Calculated properties

| Compound | Case | Theory | Remark | 0 K thermochemical limit for the reaction [eV] |
|---|---|---|---|---|
| gas-phase dissociative electron attachment e⁻ + InMe3(NCMe) → InMe3⁻ + MeCN | NCMe: acetonitrile | CCSD(T)//ωB97X-D3(BJ) | not checked against measurements | 0.20 |
| gas-phase dissociative ionization e⁻ + MoCp(OMe) → Mo(OMe)⁺ + Cp + 2 e⁻ | - | CCSD(T)//ωB97X-D3(BJ) | not checked against measurements | 11.49 |
| gas-phase dissociative electron attachment e⁻ + ZrH(NHMe)3 → ZrH(NHMe)2 + NHMe⁻ | - | CCSD(T)//ωB97X-D3(BJ) | not checked against measurements | 3.77 |
| the gas-phase dissociative electron attachment e⁻ + LaCp2H → LaCpH⁻ + Cp | - | ωB97M-V//ωB97X-D3(BJ) | not checked against measurements | 3.91 |
| the gas-phase dissociative ionization e⁻ + ZrCl4(NH3) → ZrCl3(NH3)⁺ + Cl + 2 e⁻ | - | CCSD(T)//ωB97X-D3(BJ) | not checked against measurements | 11.00 |
| gas-phase dissociative ionization e⁻ + SbMe2(NEtMe) → SbMe(NEtMe) + CH3⁺ + 2 e⁻ | - | B2GP-PLYP-D3(BJ)//ωB97X-D3(BJ) | not checked against measurements | 12.15 |
| gas-phase ion-pair formation e⁻ + LaCl3(OMe2) → LaCl3⁻ + Me2O⁺ + e⁻ | - | CCSD(T)//ωB97X-D3(BJ) | not checked against measurements | 9.67 |
| the gas-phase dissociative electron attachment e⁻ + SeH(NHtBu) → Se(NHtBu)⁻ + H | - | CCSD(T)//ωB97X-D3(BJ) | not checked against measurements | 1.30 |
| the gas-phase dissociative ionization e⁻ + AlMe2(iPr-amd) → AlMe(iPr-amd) + CH3⁺ + 2 e⁻ | iPr-amd: N,N'-diisopropylacetamidinato | ωB97M-V//ωB97X-D3(BJ) | not checked against measurements | 13.55 |
| gas-phase dissociative ionization e⁻ + Sc(NH2)(OiPr)2 → Sc(NH2)(OiPr) + OiPr⁺ (rearranged) + 2 e⁻ | - | B2GP-PLYP-D3(BJ)//ωB97X-D3(BJ) | not checked against measurements | 10.76 |
| gas-phase dissociative electron attachment e⁻ + Mo(vtms)(CO)5 → Mo(CO)5⁻ + SiMe3(vinyl) | vtms: vinyltrimethylsilane | B2GP-PLYP-D3(BJ)//ωB97X-D3(BJ) | not checked against measurements | -0.57 |
| gas-phase dissociative electron attachment e⁻ + Cu(acac)(thf) → Cu(thf) + acac⁻ | acac: acetylacetonato, thf: tetrahydrofuran | r2SCAN-D4//ωB97X-D3(BJ) | not checked against measurements | 1.31 |
| gas-phase dissociative ionization e⁻ + Co(CO)2(NO)(NMe3) → Co(CO)(NO)(NMe3)⁺ + CO + 2 e⁻ | - | ωB97M-V//ωB97X-D3(BJ) | not checked against measurements; far from the other functionals; spin-contaminated | 7.37 |
| gas-phase dissociative electron attachment e⁻ + WO2(OtBu)2 → WO(OtBu)2 + O⁻ | - | r2SCAN-D4//ωB97X-D3(BJ) | not checked against measurements | 5.83 |
| electron-impact fragmentation of GeF₄(NH₃) gas into the cation GeF₃(NH₃)⁺ and the atomic anion F⁻ | - | CCSD(T)//ωB97X-D3(BJ) | not checked against measurements | 8.98 |
| gas-phase electron-impact cleavage of Pd(OH)(Me-amd) into Pd(OH)⁺ plus neutral dimethylacetamidinate with 2 e⁻ in the final state | Me-amd: N,N'-dimethylacetamidinato | B2GP-PLYP-D3(BJ)//ωB97X-D3(BJ) | not checked against measurements | 12.20 |